| crystal | symmetry | functional | result |
|---|---|---|---|
| rhombohedral PbSiF₆ | R3̄m, rhombohedral | r²SCAN shifted to the HSE06 gap | zero-frequency electronic refractive index 1.61; electronic dielectric constant 2.59; index of refraction n for 589 nm light 1.62; optical birefringence (λ → ∞) 0.034; Δn(589 nm) 0.035; νd 62 |
| triclinic C₉H₁₅NO₄ | P1̄, triclinic | r²SCAN+rVV10 shifted to the HSE06 gap | zero-frequency electronic refractive index 1.64; electronic dielectric constant 2.70; index of refraction n for 589 nm light 1.67; optical birefringence (λ → ∞) 0.213; Δn(589 nm) 0.244; νd 37 |
| monoclinic Eu₃(SeO₃)₂Cl₂ | C2, monoclinic | r²SCAN shifted to the HSE06 gap | zero-frequency electronic refractive index 1.93; electronic dielectric constant 3.73; index of refraction n for 589 nm light 2.07; optical birefringence (λ → ∞) 0.110; Δn(589 nm) 0.117; direct optical absorption onset E_onset at 1 μm⁻¹ 2.52 eV |
| cubic RaPb₃Cl₈ | Pm3̄m, cubic | r²SCAN+rVV10 shifted to the HSE06 gap | zero-frequency electronic refractive index 1.98; electronic dielectric constant 3.93; index of refraction n for 589 nm light 2.04; νd 25; direct optical absorption onset E_onset at 1 μm⁻¹ 4.84 eV; theoretical onset–gap separation (E_onset − E_gap) 0.56 eV |